DFT results

Formula, Space group, Case, Functional, Remark, Result
monoclinic bismuth pyrotitanate, C2/m, -, r²SCAN+D3(BJ), doubtful: it relaxed to a cell whose proportions differ from the given one's by over 8%, ΔEf -2.41 eV/atom
hexagonal GaCu3Mg2, P63/mmc, "Sn(Ga) center, 16.7% Sn", DFT-r2SCAN, -, unit cell dimension a 5.053 Å; c lattice constant 8.010 Å; average distance from the dopant site to its 6 nearest neighbors 2.595 Å; per-atom volume change ΔV/V0 1.733 %
orthorhombic AgScBaS2Se, Cmcm, "(110) surface, 7.7 Å film", HISS, -, ionization potential (IP) 5.34 eV
trigonal CoScCs2Br6, P-3m1, "(10-10) surface, 6.6 Å film", DFT (LDA), -, largest local magnetic moment (spin contribution) 1.966 μ_B
orthorhombic LiNa4I5, Immm, "(010) surface, 12.7 Å film", PET-MAD-S 1.6 (machine-learned potential), -, surface energy σ 0.12 J/m^2
trigonal Ga2Zn2YSr, P-3m1, "(11-20) surface, 8.9 Å film", DFT-PBEsol, -, electronic density of states near the Fermi level (within about 0.2 eV) 0.682 states/eV per atom
tetragonal MnCs2F5, P4/mmm, "Cd(Mn) center, 1 in 4", DFT-PBEsol, not the ground state, calculated HOMO-LUMO gap 0.604 eV
cubic PtGa2In6O8, Fm-3m, -, DFT-PBEsol, -, polycrystalline shear modulus in the Voigt-Reuss-Hill approximation 54.89 GPa; E_VRH 145.4 GPa; single-crystal elastic constant C11 249.5 GPa; single-crystal elastic constant C12 82.40 GPa; single-crystal elastic constant C44 41.18 GPa; Poisson's ratio (Voigt–Reuss–Hill average) 0.325
tetragonal Ga6HfSc, P4/mmm, "neutral Sc(Ga) center (next to 8 Ga and 4 Hf), 32-atom cell, from the pure elements", r²SCAN+SOC, doubtful, formation energy -0.34 eV
triclinic MnI4, P-1, "neutral V(I) center (1-fold site), 30-atom cell", r²SCAN+rVV10, -, total spin magnetic moment of the cell 19 μ_B; largest local magnetic moment (spin contribution) 3.967 μ_B
rhombohedral Ni2Co3Fe2, R3m, -, EAM (force field), -, single-crystal elastic constant C44 48.16 GPa; Poisson's ratio (Voigt–Reuss–Hill average) 0.343; longitudinal sound velocity vl (polycrystalline) 5.190 km/s; transverse wave speed cT in a polycrystalline solid 2.537 km/s; Debye temperature from elastic constants 379.6 K
monoclinic AlNi2P, P21/c, "(001) surface, 7.8 Å film", HISS, -, E_vac − EF 4.83 eV
tetragonal BiAgSr, P4/nmm, "(001) surface, 15.0 Å film", PET-OMAD-S (machine-learned potential), -, surface energy σ 0.24 J/m^2
tetragonal In2CuPSe2, I-4m2, "(100) surface, 6.2 Å film", DFT-PBEsol, -, E_vac − EF 4.57 eV
CoSeBr, Pmmn, "sheet, 1 layer", DFT-r2SCAN, -, E_vac − EF 6.04 eV
TaNb2C3, P4/nmm, "(100) surface, 9.4 Å film", SG4, -, E_vac − EF 3.74 eV